tetragonal Ag5Al4Mg (space group P4/mmm), same cell size and shape as MgPd5Al4; HSE12s; density of states within about 0.2 eV of the Fermi energy 0.167 states/eV per atom